First-principles data

SrZrO₃-based perovskite alloy with 1 Na on the Sr sublattice and 1 F on the O sublattice per 8 formula units, min-energy config. found, stress = 0, SG Pm / r2SCAN+rVV10 (remark: not checked against measurements) / ⟨Sr–X⟩ bond length: 2.660 Å / d_min of Sr bonds: 2.483 Å / effective coordination number (ECN) of strontium: 7.8 / Δr_max(Sr) from the ideal site: 0.26 Å / ⟨Na–X⟩ bond length: 2.592 Å / d_min of Na bonds: 2.411 Å